r²SCAN predicts that MoNb2TaTi [P2_1/m] has a quadrupole coupling size (Ta) of 241 MHz, a highest NQR line (Ta) of 51.5 MHz, a field gradient Vzz (Mo) of 1.46 ×10²¹ V/m², a field gradient's asymmetry (Mo) of 0.23, a quadrupole coupling size (Mo) of 0.778 MHz and a highest NQR line (Mo) of 0.231 MHz.
r²SCAN gives LiNi2Si [Fm-3m] a unscreened plasma energy of free electrons of 6.99 eV, a lowest plasmon of 19.03 eV, a plasmonic quality −ε1/ε2 at 633 nm of 0.41, a sunlight absorbed by an opaque piece of 36 %, a daylight through a 10 nm film of 41 % and a mean interband ε2 from 800 to 2500 nm of 8.1.